At the r²SCAN level, Pt3Gd (space group Pm-3m) shows a 5d-projected local density of states at the Fermi level per eV per gadolinium atom of 0.25, a 4f-projected local density of states at the Fermi level per eV per gadolinium atom of 0.010 and a 5d-projected local density of states at the Fermi level per eV per platinum atom of 0.72.
According to r²SCAN, ZnRh5Sc2Si2 (space group P4/mbm) has a 3d-projected local density of states at the Fermi level per eV per scandium atom of 0.21, a 4d-projected local density of states at the Fermi level per eV per rhodium atom of 0.14, a 3d-projected local density of states at the Fermi level per eV per zinc atom of 0.004 and a 3p-projected local density of states at the Fermi level per eV per silicon atom of 0.084.
At the r²SCAN level, PdRh2LaB (space group P4/mmm) shows a 5d-projected local density of states at the Fermi level per eV per lanthanum atom of 0.047, a 4f-projected local density of states at the Fermi level per eV per lanthanum atom of 0.011, a 4d-projected local density of states at the Fermi level per eV per rhodium atom of 0.11, a 4d-projected local density of states at the Fermi level per eV per palladium atom of 0.070 and a 2p-projected local density of states at the Fermi level per eV per boron atom of 0.17.
According to r²SCAN, PdEuP (space group P63/mmc) has a 5d-projected local density of states at the Fermi level per eV per europium atom of 0.25, a 4f-projected local density of states at the Fermi level per eV per europium atom of 2.62, a 4d-projected local density of states at the Fermi level per eV per palladium atom of 0.34 and a 3p-projected local density of states at the Fermi level per eV per phosphorus atom of 0.47.
According to r2SCAN+rVV10, In3IrF (space group Cmmm) has a 5d-projected local density of states at the Fermi level per eV per iridium atom of 0.18, a 5s-projected local density of states at the Fermi level per eV per indium atom of 0.036, a 5p-projected local density of states at the Fermi level per eV per indium atom of 0.35 and a 2p-projected local density of states at the Fermi level per eV per fluorine atom of 0.043.
According to r²SCAN, Sn3TlSr4 (space group Pmm2) has a 4d-projected local density of states at the Fermi level per eV per strontium atom of 0.25, a 6s-projected local density of states at the Fermi level per eV per thallium atom of 0.014, a 6p-projected local density of states at the Fermi level per eV per thallium atom of 0.38, a 5s-projected local density of states at the Fermi level per eV per tin atom of 0.015 and a 5p-projected local density of states at the Fermi level per eV per tin atom of 0.17.
According to r²SCAN, NiPt12Cu3 (space group P4/mmm) has a 3d-projected local density of states at the Fermi level per eV per nickel atom of 1.29, a 5d-projected local density of states at the Fermi level per eV per platinum atom of 0.80 and a 3d-projected local density of states at the Fermi level per eV per copper atom of 0.23.
According to r²SCAN, Al2Ca5Sb (space group I4/mcm) has a 3d-projected local density of states at the Fermi level per eV per calcium atom of 0.38, a 3p-projected local density of states at the Fermi level per eV per aluminum atom of 0.75, a 5s-projected local density of states at the Fermi level per eV per antimony atom of 0.007 and a 5p-projected local density of states at the Fermi level per eV per antimony atom of 0.097.
According to r2SCAN+rVV10, AgBaSe2 (space group P4/mmm) has a 4d-projected local density of states at the Fermi level per eV per silver atom of 0.099, a 5d-projected local density of states at the Fermi level per eV per barium atom of 0.041 and a 4p-projected local density of states at the Fermi level per eV per selenium atom of 0.49.
At the r2SCAN+U level, Ir2NiO6 (space group P321) shows a 3d-projected local density of states at the Fermi level per eV per nickel atom of 0.20, a 5d-projected local density of states at the Fermi level per eV per iridium atom of 0.91 and a 2p-projected local density of states at the Fermi level per eV per oxygen atom of 0.32.
According to r²SCAN, Zr3Ga (space group I4/mmm) has a 4d-projected local density of states at the Fermi level per eV per zirconium atom of 0.85, a 4s-projected local density of states at the Fermi level per eV per gallium atom of 0.045 and a 4p-projected local density of states at the Fermi level per eV per gallium atom of 0.38.
At the r²SCAN level, Mg6AgSn (space group P-6m2) shows a 4d-projected local density of states at the Fermi level per eV per silver atom of 0.026, a 5s-projected local density of states at the Fermi level per eV per tin atom of 0.039 and a 5p-projected local density of states at the Fermi level per eV per tin atom of 0.52.
According to r²SCAN, SnPd12Y3 (space group P4/mmm) has a 4d-projected local density of states at the Fermi level per eV per yttrium atom of 0.32, a 4d-projected local density of states at the Fermi level per eV per palladium atom of 0.15, a 5s-projected local density of states at the Fermi level per eV per tin atom of 0.053 and a 5p-projected local density of states at the Fermi level per eV per tin atom of 0.22.
According to r²SCAN, Rh2YB2 (space group I4/mmm) has a 4d-projected local density of states at the Fermi level per eV per yttrium atom of 0.35, a 4d-projected local density of states at the Fermi level per eV per rhodium atom of 0.19 and a 2p-projected local density of states at the Fermi level per eV per boron atom of 0.19.
At the r²SCAN level, Al4NiHo (space group Cmcm) shows a 5d-projected local density of states at the Fermi level per eV per holmium atom of 0.51, a 3d-projected local density of states at the Fermi level per eV per nickel atom of 0.27 and a 3p-projected local density of states at the Fermi level per eV per aluminum atom of 0.21.
At the r²SCAN level, Ru4SrGe6 (space group I-42m) shows a 4d-projected local density of states at the Fermi level per eV per strontium atom of 0.18, a 4d-projected local density of states at the Fermi level per eV per ruthenium atom of 0.47, a 4s-projected local density of states at the Fermi level per eV per germanium atom of 0.014 and a 4p-projected local density of states at the Fermi level per eV per germanium atom of 0.16.
At the r²SCAN level, Ga2Zn3Sc3 (space group Cmcm) shows a 3d-projected local density of states at the Fermi level per eV per scandium atom of 1.10, a 3d-projected local density of states at the Fermi level per eV per zinc atom of 0.017, a 4s-projected local density of states at the Fermi level per eV per gallium atom of 0.012 and a 4p-projected local density of states at the Fermi level per eV per gallium atom of 0.25.
At the r2SCAN+rVV10 level, Bi2Ni3 (space group P-3m1) shows a 3d-projected local density of states at the Fermi level per eV per nickel atom of 0.92, a 6s-projected local density of states at the Fermi level per eV per bismuth atom of 0.032 and a 6p-projected local density of states at the Fermi level per eV per bismuth atom of 0.54.
At the r²SCAN level, Mo4V3 (space group R-3) shows a 3d-projected local density of states at the Fermi level per eV per vanadium atom of 0.52 and a 4d-projected local density of states at the Fermi level per eV per molybdenum atom of 0.39.
According to r²SCAN, AlGaNi2 (space group Fm-3m) has a 3d-projected local density of states at the Fermi level per eV per nickel atom of 0.48, a 4s-projected local density of states at the Fermi level per eV per gallium atom of 0.048, a 4p-projected local density of states at the Fermi level per eV per gallium atom of 0.26 and a 3p-projected local density of states at the Fermi level per eV per aluminum atom of 0.21.
According to r²SCAN, Ga3RuCa3 (space group C2/m) has a 3d-projected local density of states at the Fermi level per eV per calcium atom of 0.37, a 4d-projected local density of states at the Fermi level per eV per ruthenium atom of 0.87, a 4s-projected local density of states at the Fermi level per eV per gallium atom of 0.039 and a 4p-projected local density of states at the Fermi level per eV per gallium atom of 0.53.
At the r²SCAN level, AlGaPtRu (space group F-43m) shows a 4d-projected local density of states at the Fermi level per eV per ruthenium atom of 0.65, a 5d-projected local density of states at the Fermi level per eV per platinum atom of 0.27, a 4s-projected local density of states at the Fermi level per eV per gallium atom of 0.016, a 4p-projected local density of states at the Fermi level per eV per gallium atom of 0.13 and a 3p-projected local density of states at the Fermi level per eV per aluminum atom of 0.12.
According to r²SCAN, Co2FeMn (space group P4/mmm) has a 3d-projected local density of states at the Fermi level per eV per manganese atom of 0.32, a 3d-projected local density of states at the Fermi level per eV per iron atom of 0.080 and a 3d-projected local density of states at the Fermi level per eV per cobalt atom of 0.61.
At the r²SCAN level, Ru4Ba7O15Cl2 (space group R-3m) shows a 5d-projected local density of states at the Fermi level per eV per barium atom of 0.007, a 4d-projected local density of states at the Fermi level per eV per ruthenium atom of 0.37, a 2p-projected local density of states at the Fermi level per eV per oxygen atom of 0.043 and a 3p-projected local density of states at the Fermi level per eV per chlorine atom of 0.00.